Calculated properties

At the r²SCAN level, La4Ni2O9 (P4_2/nnm, no. 134) shows a ΔHf of -2.79 eV/atom. According to the study of adsorption in HSE06 (starting from r2SCAN's structures), the (0001) surface of Ni3In2Se (R-3m) has an Ead of H using HSE06 of -0.62 eV, an Ead of S using HSE06 of -1.11 eV and an E_ads(H) − E_ads(S) (HSE06) of 0.49 eV.